{"compound": "Fe2Ni", "space_group": "P-3m1", "system": "(10-11) slab, 9.9 Å film", "method": "DFT-PBEsol", "work function [eV]": 4.98}
{"compound": "PbFCl", "space_group": "Pmmn", "system": "neutral Cl vacancy, under -2% of biaxial strain in the (100) plane, 24-atom cell, from the pure elements", "method": "r²SCAN+rVV10", "remark": "doubtful: it includes the strain energy of another functional's geometry", "formation energy [eV]": 4.08}
{"compound": "GeSi2N4", "space_group": "P2_1/m", "method": "DFT-PBEsol", "lattice constant a [Å]": 7.742, "lattice constant b [Å]": 2.965, "lattice constant c [Å]": 7.772}
{"compound": "Li2AgIn", "space_group": "F-43m", "system": "neutral antisite Ag on the Li sublattice (next to 4 Ag and 4 Li), 32-atom cell", "method": "BLYP", "density of states within about 0.4 eV of the Fermi level [states/eV per atom]": 0.333}
{"compound": "Ti2Mo3", "space_group": "C2/m", "method": "DFT-PBEsol", "lattice constant a [Å]": 12.77, "lattice constant b [Å]": 4.416, "lattice constant c [Å]": 2.762, "density [g/cm³]": 8.249, "mean distance to the nearest neighbour [Å]": 2.670, "β of the conventional cell [°]": 97.42}
{"compound": "ScSbSe2Te", "system": "nanosheet", "method": "RPBE", "remark": "doubtful", "electron affinity [eV]": 4.62}
{"compound": "ScAlN2", "space_group": "R-3m", "system": "(11-20) surface, 7.6 Å film", "method": "DFT-PBE", "ionization potential [eV]": 3.75}
{"compound": "ordered Hg0.5Zn0.5S0.5Se0.5", "space_group": "R3m", "system": "(11-20) slab, 4.1 Å film", "method": "PBEsol+D3(BJ)+U", "remark": "doubtful: it includes the strain energy of another functional's geometry", "surface energy [J/m2]": 0.45}
{"compound": "Hf3CN2", "space_group": "P-3m1", "system": "neutral Hf monovacancy (next to 3 C and 3 N), under +0.8% of biaxial strain in the (0001) plane ({111} on the underlying cubic axes), 24-atom cell", "method": "DFT-PBEsol", "density of states within about 0.4 eV of the Fermi level [states/eV per atom]": 0.165}
{"compound": "Pd2PtCo3O6", "space_group": "C2/m", "method": "PET-OMat-S (machine-learned potential)", "energy of mixing from PdCoO2 and PtCoO2 in the R-3m structure [meV/atom]": 1.828}
{"compound": "CoNiSi2", "space_group": "Pmm2", "system": "(110) slab, 6.6 Å film", "method": "DFT-PBE", "density of states within about 0.2 eV of the Fermi level [states/eV per atom]": 0.649, "spin polarisation near the Fermi level [%]": -0.85, "largest spin moment on one atom [μB]": 0.063}
{"compound": "C14 HfAl2", "space_group": "P63/mmc", "system": "(10-10) surface, 13.5 Å film", "method": "DFT-PBE", "work function [eV]": 3.60}
{"compound": "Na2LiCo3O6", "space_group": "C2/m", "method": "DFT-PBE", "elastic Debye temperature [K]": 658.7}
{"compound": "stishovite (SiO2)", "system": "(001) slab, 9.4 Å film", "lab value": "SiO2 (phase not stated): electron affinity 0.9 eV", "method": "DFT-HSE06", "electron affinity [eV]": 3.44}
{"compound": "KHg2", "space_group": "Imma", "system": "neutral K monovacancy, 24-atom cell, K-rich", "method": "DFT-PBEsol", "formation energy [eV]": 1.28}
{"compound": "rhombohedral perovskite LaCuO3", "system": "(11-20) slab, 11.0 Å film", "method": "DFT-PBEsol", "remark": "doubtful: the cells may differ in a second way, such as a distortion that only some of them made, so their differences needn't come from the stated change", "density of states within about 0.2 eV of the Fermi level [states/eV per atom]": 0.355}
{"compound": "fluorite-type CoSi2", "system": "(111) slab, 9.2 Å film", "lab value": "CoSi2 (Fm-3m): work function 4.62 eV (polycrystal)", "method": "DFT-PBEsol", "work function [eV]": 5.25}
{"compound": "ordered Cd0.6Zn0.4S0.6Se0.4", "space_group": "R3m", "method": "DFT (LDA)", "calculated smallest direct gap [eV]": 1.147}
{"compound": "rock-salt ScN", "space_group": "Fm-3m", "system": "(001) surface, 15.7 Å film", "method": "DFT-PBEsol", "mean distance to the nearest neighbour [Å]": 2.198, "distance between the film's outermost nuclei [Å]": 13.30, "shortest distance between two atoms [Å]": 2.162}
{"compound": "Ca4Si6BC", "space_group": "R3", "method": "DFT-r2SCAN", "density of states within about 0.4 eV of the Fermi level [states/eV per atom]": 0.214}
{"compound": "rutile MoO2", "space_group": "P42/mnm", "system": "(100) surface, 4.7 Å film", "method": "DFT (LDA)", "density of states within about 0.2 eV of the Fermi level [states/eV per atom]": 0.883, "spin polarisation near the Fermi level [%]": -13.18, "largest spin moment on one atom [μB]": 0.612}
{"compound": "TaPtAl2", "space_group": "Pmc21", "system": "(010) surface, 17.0 Å film", "method": "DFT-r2SCAN", "density of states within about 0.2 eV of the Fermi level [states/eV per atom]": 0.569}
{"compound": "PbGeCSi", "space_group": "R3m", "system": "(11-20) slab, 7.6 Å film", "method": "PET-OMat-S (machine-learned potential)", "surface energy [J/m2]": 0.79}
{"compound": "FeNi2Zn", "space_group": "Pmmm", "system": "(110) slab, 8.1 Å film", "method": "DFT-PBEsol", "magnetic moment [μB/atom]": 0.89}
{"compound": "LuAuGe", "space_group": "P63mc", "system": "(11-20) surface, 6.7 Å film", "method": "DFT-r2SCAN", "density of states within about 0.2 eV of the Fermi level [states/eV per atom]": 0.514}
{"compound": "TiNbO4", "space_group": "Cmmm", "system": "(010) slab, 6.8 Å film", "method": "DFT-r2SCAN", "density of states within about 0.2 eV of the Fermi level [states/eV per atom]": 0.677}
{"compound": "AgNiAl", "space_group": "I4mm", "method": "DFT-PBE", "volume [Å³/atom]": 14.2}
{"compound": "InGaZnO4", "space_group": "R3m", "system": "(11-20) surface, 6.7 Å film", "method": "DFT-PBE", "ionization potential [eV]": 6.34}
{"compound": "Ta3MoSe5S3", "system": "sheet", "method": "DFT-PBEsol", "mean distance to the nearest neighbour [Å]": 2.480, "height between the outermost atoms [Å]": 3.466, "lattice constant a [Å]": 6.686, "lattice constant b [Å]": 6.691, "mean distance from Mo to its 6 nearest neighbours [Å]": 2.507, "mean distance from Ta to its 6 nearest neighbours [Å]": 2.528}
{"compound": "ordered Hf0.75Zr0.25Te0.75S0.5Se0.75", "space_group": "Cm", "method": "PBE+D3(BJ)", "remark": "doubtful", "density of states within about 0.4 eV of the Fermi level [states/eV per atom]": 0.186}
{"compound": "ordered Sn0.5Si0.375Ge0.125", "space_group": "Cm", "method": "DFT-PBE", "remark": "doubtful", "shear modulus (Hill average) [GPa]": 33.43, "Young's modulus (Hill average) [GPa]": 82.03, "Poisson's ratio (Hill average)": 0.227, "Vickers hardness (empirical estimate) [GPa]": 5.047, "longitudinal speed of sound in a polycrystal [km/s]": 4.544, "transverse speed of sound in a polycrystal [km/s]": 2.700}
{"compound": "CsCl-type TiFe", "system": "(110) slab, 4.1 Å film", "method": "DFT (LDA)", "work function [eV]": 4.37}